Simulation summary

Formula & Symmetry & Method & Atomic volume [Å³/atom] \\
\hline
Cs$_{2}$SrMnI$_{4}$Br$_{2}$ & I4/mmm & HSE & 43.1 \\
Zr3P2O3 & Cmcm & r²SCAN+D3(BJ)-ATM & 17.6 \\